Simulation summary

r²SCAN+rVV10 gives Pnma Ca2GeO4(100) with a P63mc ZnO(10-10) overlayer a work per unit area to separate the interface into two free surfaces of 1.62 J m⁻², a shortest interfacial contact distance of 2.02 angstrom and an interface dipole (ID) of 2.11 eV.
r²SCAN+rVV10 gives Pm-3m SrMg(100) on Fm-3m SrS(100) (remark: this method failed a lab check: work of separation) a work per unit area to separate the interface into two free surfaces of 0.926 J m⁻².
r²SCAN+rVV10 predicts that R3m BaTiO3(11-20) with a Pm-3m SrTiO3(110) overlayer has a work per unit area to separate the interface into two free surfaces of 2.85 J m⁻², a shortest interfacial contact distance of 2.05 angstrom and an interface dipole (ID) of 0.0143 eV.
r²SCAN+rVV10 predicts that Pmmn CuTe(001) with a Fm-3m NbN(100) overlayer, lattice match 2 has a work per unit area to separate the interface into two free surfaces of 1.02 J m⁻², a shortest interfacial contact distance of 2.99 angstrom and a work function of NbN minus that of CuTe of -1.41 eV.
r²SCAN+rVV10 predicts that Fm-3m NaCl(100) with a Fm-3m Co2FeAl(100) overlayer (remark: this method failed a lab check: work of separation) has a work per unit area to separate the interface into two free surfaces of 0.471 J m⁻².
r²SCAN+rVV10 gives P63mc AlN(10-10) with a P63/mmc Tl(0001) overlayer, lattice match 3 (remark: this method failed a lab check: work of separation) a work per unit area to separate the interface into two free surfaces of 0.993 J m⁻².
r²SCAN+rVV10 predicts that Imm2 Cu2SnTe3(101) with a P63/mmc Mg(0001) overlayer has a work per unit area to separate the interface into two free surfaces of 0.953 J m⁻², a shortest interfacial contact distance of 2.58 angstrom and a work function of Mg minus that of Cu2SnTe3 of -0.539 eV.
r²SCAN+rVV10 predicts that Pnma SrRuO3(100) on Pnma GdScO3(100) (remark: this method failed a lab check: work of separation) has a work per unit area to separate the interface into two free surfaces of 3.19 J m⁻².